Crystal & Space group & System & Functional & Result \\
\hline
O$_6$RbV$_2$Y & P4/mmm & - & PET-OMat-S (machine-learned potential) & lowest optical phonon at the zone centre (negative if imaginary) -177.4 cm⁻¹ \\
GeSc2S2Te2 & I-4m2 & - & PET-OMat-S (machine-learned potential) & lowest optical phonon at the zone centre (negative if imaginary) -167.1 cm⁻¹ \\
ScCu2AlO4 & C2/m & - & PBEsol & lowest optical phonon at the zone centre (negative if imaginary) 91.93 cm⁻¹; mean electronic relative permittivity 5.977; long-wavelength refractive index (mean over directions) 2.445 \\
MgHgS2 & R3m & on the lattice of MgCdS2 & PBE & lowest optical phonon at the zone centre (negative if imaginary) 44.64 cm⁻¹ \\